Simulation summary

With GGA-PBEsol, we obtain for La8Ag2Al (space group C2/m) a volume of 29.9 Å³ per atom. With GGA-PBEsol, we obtain for silver on the indium site in Ca5In (space group P4/mmm) (substitution level 1/4) a substitution energy of 0.54 eV. With rev-vdW-DF2, we obtain for iron on the cobalt site (site 2 of 2) in Ti2IrCo2PtAl2 (space group P-4m2) (25% Fe doping) a density of states within about 0.4 eV of the Fermi level of 0.595 states/eV per atom, a spin polarisation near the Fermi level of 24.55 %, a net spin moment of the cell of 4.295 μB and a largest spin moment on one atom of 1.021 μB. With r²SCAN+SOC, we obtain for SrPt4B (space group P6/mmm) a density of states within about 0.4 eV of the Fermi level of 0.498 states/eV per atom.